formula	space group	functional	atomic volume [A^3/atom]
rhombohedral ordered Ga1.5Al0.5O3	R-3	HSE06 hybrid DFT	9.3